Simulation summary

clean W(110) vs. a-Si3N4 bearing 4.3 NH2/nm² and 4.3 NH/nm², initial uptake of bis(tert-butylimido)bis(dimethylamido)molybdenum after the inhibitor butanal (100 Pa; a layer with a one-molecule gap in each cell wherever it stays), under 10 Pa of precursor | transition-state theory on r²SCAN+rVV10 (no better than guessing on published processes) (remark: this method missed its lab check on sticking probabilities; first steps on ideal surfaces, not a film's selectivity; one patch of a glass that a learned potential made; the limits are for a further step that takes 1 s or no time; the slab has a lower form; this approach missed its lab check on selectivity; uptake on W(110) is rough) | lower limit of log10 of the uptake rate on W(110) over that on Si3N4 (350 °C): -11.9 | upper limit of log10 of the uptake rate on W(110) over that on Si3N4 (350 °C): -10.4